DFT results

Crystal & Space group & Case & Functional & Remark & Result \\
\hline
second transition state in the aqueous cleavage of the B-O bond of B(OH)2-OSi(OH)3 (a cluster model of borosilicate glass) by F⁻ & - & 4 further explicit waters, etchant at 1 mol/L, associative path; at this point: B-O breaks & ωB97M-V/SMD//B3LYP-D4 & - & B-O Wiberg bond order (bond to the leaving group) 0.19; intrinsic atomic orbital charge on the central B 0.97 e; intrinsic atomic orbital charge on the leaving O -1.01 e \\
Si & - & Se_Si–Zn_Si, charge +1, spin 1/2, about Cs symmetry, nucleus: Si with 4 Si at 2.36 to 2.37 Å, 3.82 Å from the atom with the most spin, mean of 2 alike & hybrid DFT (HSE06) & probably depends on the cell's size; the isotropic part lacks core polarization & isotropic ²⁹Si hyperfine coupling a -8.18 MHz; axial ²⁹Si hyperfine coupling b (A∥ = a + 2b) -4.48 MHz \\
polar orthorhombic HfO2 & Pca21 & Zr_Hf–O_i, charge +1, spin 1/2, about C1 symmetry, nucleus: O with 1 O at 1.31 Å, 1 Hf at 2.14 Å and 1 Zr at 2.20 Å, part of the defect and with the most spin & r2SCAN on HSE06 geometries & this charge is never the stable one; the electron may be partly the host's own; in a test radical the isotropic part was over 25% off the all-electron value & isotropic ¹⁷O hyperfine coupling a -60.6 MHz; axial ¹⁷O hyperfine coupling b (A∥ = a + 2b) -80.3 MHz \\
amorphous phase of In-Ga-Zn-O with 1:1:2 cation stoichiometry & - & O atom (neighbours Ga at 1.85 Å (which has 5 O), In at 2.10 Å (5 O), In at 2.15 Å (6 O), Zn at 2.38 Å (5 O)), pristine, quenched model 5, 1 eV broadening, energies calibrated against the measured ZnO peak & r2SCAN with half a core hole & not checked against measurements; a learned potential made the glass & peak cross-section of the O K-edge absorption (1st of 2 peaks) 1.30 Mb; peak cross-section of the O K-edge absorption (2nd of 2 peaks) 1.01 Mb \\
C & Fd-3m & Be_C–Be_C, charge +1, spin 1/2, about Cs symmetry, nucleus: C with 4 C at 1.54 Å, 2.45 Å from the atom with the most spin, mean of 2 alike & hybrid DFT (HSE06) & - & isotropic ¹³C hyperfine coupling a 14.2 MHz; axial ¹³C hyperfine coupling b (A∥ = a + 2b) 4.48 MHz; net spin on the atom (in its Voronoi cell) 0.030 electrons; net s spin on the atom (in its PAW sphere) 0.003 electrons; net p spin on the atom (in its PAW sphere) 0.021 electrons \\
layered hexagonal (held flat) GaN with Ca on 8.33% of the cation sites and Zr on 8.33% of the cation sites & - & clamped to the wurtzite phase's (0001) plane at +2% biaxial strain, one quasi-random Ga40Ca4Zr4N48 cell & r2SCAN+rVV10 & - & mean Bader charge of Ga 1.68 e; mean Bader charge of Ca 1.41 e; mean Bader charge of Zr 2.33 e; mean Bader charge of N -1.71 e \\
AlN(0001) with NH2 on three in four of the top Al atoms and NH3 on the rest & - & recoil ejection of NH3 from the surface, 1.00 nm² cell, 0 K, one simulation of a 2.618 eV kick along the outward normal to the whole NH3 unit, which is anchored by 1 N-Al bond and whose N sits 0.61 Å below the top atom & r2SCAN molecular dynamics & may be off, as the trajectory didn't conserve energy well & magnetic moment within the NH3's atomic spheres (at 10.3 fs) 0.00 μB; magnetic moment within the NH3's atomic spheres (at 23.8 fs) 0.00 μB; magnetic moment within the NH3's atomic spheres (at 40.3 fs) 0.00 μB; magnetic moment within the NH3's atomic spheres (at 64.3 fs) 0.00 μB; magnetic moment within the NH3's atomic spheres (at 89.8 fs) 0.00 μB; magnetic moment within the NH3's atomic spheres (at 119.8 fs) 0.00 μB \\
OH-terminated α-cristobalite SiO2(101) with 4.9 single Si-OH groups per nm² & - & band of the bend of OH bonded to Si (mixed with the Si-O stretch of OH bonded to Si; the lower in wavenumber of 2 such; 3 modes per cell) at the reacting site after the step O-H* + Hf(OiPr)4 → O-Hf(OiPr)3* + iPrOH, supercell cross-section 1.6 nm² & r2SCAN+rVV10 & such values missed their lab check in r2SCAN+rVV10; the product may have lower forms & harmonic wavenumber of the band's lowest mode 862 cm-1; harmonic wavenumber of the band's highest mode 902 cm-1; harmonic wavenumber (as seen by a field normal to the surface) 893 cm-1; harmonic wavenumber (as seen by a field parallel to the surface) 874 cm-1 \\
clean (0001) surface of hexagonal La2O3 & - & C atom (bonded to 3 H and N; one of 6 alike) of intact adsorbed HfCp(NMe2)3, adsorption density 0.83 nm⁻² & HSE06 ΔSCF on r2SCAN+rVV10 geometries & its lab check passed, but had no case like this; a little less sure, as it converged slowly & core-level C 1s binding energy (from the vacuum level of the adsorbate-free surface, calibrated to one measured line) 290.21 eV \\
luzonite Ga3AlAs4 & P-43m & Pt_Ga defect, atomically ordered alloy & hybrid DFT (HSE06) & - & distance from the Pt atom to its nearest neighbour, As (charge +1) 2.40 Å; displacement of the Pt atom from the lattice site (charge +1) 0.23 Å; distance from the Pt atom to its nearest neighbour, As (charge 0) 2.40 Å; displacement of the Pt atom from the lattice site (charge 0) 0.21 Å; distance from the Pt atom to its nearest neighbour, As (charge -2) 2.43 Å; displacement of the Pt atom from the lattice site (charge -2) 0.01 Å \\
near-interface Ga vacancy with added H in an amorphous HfO2/amorphous InGaZnO4 stack & - & 1.0 angstroms inside the InGaZnO4 (amorphous) from interface 1 & DFT (r2SCAN) & one site in one model; shallow levels aren't counted; the defect moves or rebonds away from this site; includes a wider rearrangement of the stack; a broken-symmetry spin state; its depth differs with its charge & stable charge with the Fermi level at the VBM of amorphous InGaZnO4 4 e; stable charge with the Fermi level at the CBM of amorphous InGaZnO4 -2 e \\
zircon (ZrSiO4) & - & Y_Zr defect, charge +1, spin 1, about C1 symmetry, nucleus: O with 1 Si at 1.67 Å, 1 Zr at 2.20 Å and 1 Y at 2.61 Å, with the most spin & r2SCAN on HSE06 geometries & in a test radical the isotropic part was over 25% off the all-electron value & isotropic ¹⁷O hyperfine coupling a -31.5 MHz; axial ¹⁷O hyperfine coupling b (A∥ = a + 2b) -34.4 MHz \\